Q: What does vdW-DF2 give for the (11-20) surface of Fe5Co (P-3m1) (5.9 Å film)?
A: The vacuum work function is 5.17 eV.

Q: What does HSE06 hybrid DFT give for the (11-20) surface of ScInAl (P-6m2, hexagonal) (9.3 Å film)?
A: The vacuum work function is 4.08 eV.

Q: What does BLYP give for the (110) surface of TaRuCoZn (F-43m, cubic) (4.2 Å film)?
A: The vacuum work function is 4.09 eV.

Q: What does HSE06 hybrid DFT give for an As_Se center (site 3 of 3) in a sheet of In8Te2Se3S3 (1 in 6) (remark: doubtful)?
A: The vacuum work function is 5.82 eV.

Q: What does DFT (PBEsol) give for the (010) surface of Zr6IrCu5 (Cmmm, orthorhombic) (6.8 Å film)?
A: The vacuum work function is 3.77 eV.

Q: What does r2SCAN meta-GGA give for the (11-20) surface of Y3PdAg2 (P-3m1, trigonal) (7.5 Å film)?
A: The vacuum work function is 3.27 eV.

Q: What does HISS give for a (100) film of Co2PtSi2 (about 13 Å thick (on the ordered crystal's own axes), with Ni for the outermost Co)?
A: The vacuum work function is 5.30 eV.

Q: What does r2SCAN meta-GGA give for the (001) surface of Nb4SbSe8 (F-43m, cubic) (5.3 Å film)?
A: The vacuum work function is 4.98 eV.

Task: estimate the HSE06 hybrid DFT result for a (101) film of FePt4Pd (about 11 Å thick, with Ni for the outermost Pt) (remark: doubtful).
Answer: vacuum work function 4.38 eV

Q: What does HSE06 hybrid DFT give for the (101) surface of Ti4IrRh (P4/mmm) (8.7 Å film)?
A: The vacuum work function is 3.32 eV.

Q: What does r2SCAN meta-GGA give for the (010) surface of MgZnGa (C2/m) (8.5 Å film)?
A: The vacuum work function is 4.39 eV.

Task: estimate the HSE06 hybrid DFT result for the (001) surface of HfTi5Ga6 (Immm, orthorhombic) (17.9 Å film).
Answer: vacuum work function 4.08 eV